First-principles data

- Ga4NPAs2 (Fmm2): GFN1-xTB (tight binding) volume 20.3 Å³ per atom
- Au5HCl4 (I4/mmm): rVV10 volume 24.3 Å³ per atom
- V10Ga3Sn3 (P-62m): DFT (PBE) largest spin moment on one atom 0.010 μB
- InGa5P6 (P3m1), +3.6% shear strain between [1-100] and [11-20]: r2SCAN meta-GGA mean electron effective mass 0.19 electron masses
- In2ScGa2AlN6 (Cm), +1% uniaxial strain along [001], other dimensions held: DFT (PBEsol) theoretical band gap 1.27 eV
- Sc3InAlN5 (I4mm), +1% biaxial strain in the (110) plane: DFT (PBEsol) lattice constant a 3.156 Å, lattice constant c 22.45 Å, density 5.149 g/cm³, mean distance to the nearest neighbour 2.132 Å, shortest distance from N to its first shell of neighbours 2.034 Å, longest distance from N to its first shell of neighbours 2.460 Å
- NiAs-type PtBi (P63/mmc): r2SCAN meta-GGA lowest optical phonon at the zone centre (negative if imaginary) 67.77 cm⁻¹
- PtSi3P2 (P1): HSE06 hybrid DFT theoretical smallest direct gap 1.759 eV
- SrTi2ZrO6 (P4/mmm): DFT (PBE) (remark: doubtful: it includes the strain energy of another functional's geometry) formation energy -2.88 eV per atom
- TaSnS3Se, sheet: DFT (PBE) theoretical band gap 0.00 eV
- zinc blende ZnS, +1% uniaxial strain along [110], other dimensions held: HSE06@PBE theoretical band gap 3.08 eV [experimental value: unstrained ZnS (β, F-43m): band gap = 3.6 eV (0 K)]
- Rh3Si2 (P-3m1): r2SCAN meta-GGA lowest optical phonon at the zone centre (negative if imaginary) 176.4 cm⁻¹
- Au3Ag2In2Sb3 (Pm): SCAN (remark: doubtful: it includes the strain energy of another functional's geometry) formation energy -0.02 eV per atom
- NbMoCSi (R3m): DFT-LDA (remark: doubtful: it includes the strain energy of another functional's geometry) formation energy -0.29 eV per atom
- cubic LaCoO3 (Pm-3m), at 6 GPa: r2SCAN meta-GGA theoretical band gap 0.00 eV [experimental value: LaCoO3 (R-3c) at ambient pressure: band gap = 0.3 eV]
- geikielite (MgTiO3) (R-3): PBE0 theoretical smallest direct gap 5.979 eV [experimental value: band gap = 3.7 eV (298 K)]
- CoAuAg2 (Pmm2): LAK density of states within about 0.2 eV of the Fermi level 0.750 states/eV per atom, spin polarisation near the Fermi level -68.43 %, largest spin moment on one atom 2.116 μB
- SnO, two-dimensional crystal, on the lattice of CdO: SCAN electron affinity 3.19 eV
- In4SeS3 (P3m1): GW (G0W0@PBE) theoretical smallest direct gap 1.351 eV
- LaYS3 (P3m1): DFT (PBE) hole mass (harmonic mean over directions) 0.448 m_e, shear modulus (Hill average) 13.14 GPa, Young's modulus (Hill average) 36.80 GPa, elastic constant C11 92.91 GPa, elastic constant C12 64.74 GPa
- GaAl2P3 (Cc), +2.4% biaxial strain in the (010) plane: DFT (PBE) (remark: doubtful) mean electron effective mass 0.35 electron masses
- Sr2TiSnO6 (C2/m): SevenNet-l3i5 (machine-learned potential) formation energy -2.68 eV per atom
- SnSb2Te4, two-dimensional crystal, -1.5% biaxial strain in its plane: DFT (PBE) ionization potential 4.75 eV
- Cd8S3Se5 (C2/m): PET-MAD-S 1.6 (machine-learned potential) shear modulus (Hill average) 32.24 GPa, Young's modulus (Hill average) 83.90 GPa, Poisson's ratio (Hill average) 0.301, longitudinal speed of sound in a polycrystal 4.144 km/s, transverse speed of sound in a polycrystal 2.211 km/s, elastic Debye temperature 262.9 K